Experimentally, Al (fcc, Fm-3m) has a mean surface energy of 1.14 J/m². Within DFT (PBEsol), hexagonal close-packed Al (10-11) (t_film = 19.6 Å) is found to have a surface energy σ of 1.00 J/m^2.